DFT results

crystal & symmetry & method & result \\
\hline
rutile vanadium(IV) oxide & - & r²SCAN+U & maximum atomic magnetic moment μ$_{max}$ 0.85 Bohr magnetons; net magnetization 0.40 T \\
KCuFeS2 & I-4m2 & r2SCAN & maximum atomic magnetic moment μ$_{max}$ 3.09 Bohr magnetons; net magnetization 0.00 T; FM stabilisation energy against the most favourable competing order -18 meV per magnetic atom \\